Calculations on Co3Ge (space group Fm-3m) with r²SCAN yield a unscreened plasma energy of free electrons of 6.41 eV, a lowest plasmon of 17.97 eV, a sunlight absorbed by an opaque piece of 40 %, a daylight through a 10 nm film of 21 % and a mean interband ε2 from 800 to 2500 nm of 9.2.
Calculations on CoPt3 (space group C2/m) with r²SCAN yield a unscreened plasma energy of free electrons of 5.96 eV, a least unscreened plasma energy over polarisations of 4.88 eV, a plasmonic quality −ε1/ε2 at 633 nm of 0.66, a sunlight absorbed by an opaque piece of 27 %, a daylight through a 10 nm film of 18 % and a width of hyperbolic range of 0.00 eV.
Calculations on AuC2STi4 (space group P-6m2) with r²SCAN yield a unscreened plasma energy of free electrons of 3.14 eV, a least unscreened plasma energy over polarisations of 2.56 eV, a lowest plasmon of 10.04 eV, a plasmonic quality −ε1/ε2 at 633 nm of 0.19, a sunlight absorbed by an opaque piece of 44 % and a daylight through a 10 nm film of 34 %.
With r²SCAN, we obtain for Mg2Pt9Ta (space group P4/mmm) a unscreened plasma energy of free electrons of 4.17 eV, a least unscreened plasma energy over polarisations of 3.72 eV, a lowest plasmon of 21.78 eV, a sunlight absorbed by an opaque piece of 39 %, a daylight through a 10 nm film of 10 % and a width of hyperbolic range of 0.00 eV.